RuCoFe2 (space group Fm-3m) / OFR2 / enthalpy of formation 0.07 eV/atom
IrNd6Te5 (space group C2/m) / r²SCAN+rVV10 / enthalpy of formation -1.58 eV/atom
CdHgSi2As4 (space group I-4) / DFT-r2SCAN / enthalpy of formation -0.12 eV/atom
InGaTe2 (space group R3m) / DFT-r2SCAN / enthalpy of formation -0.44 eV/atom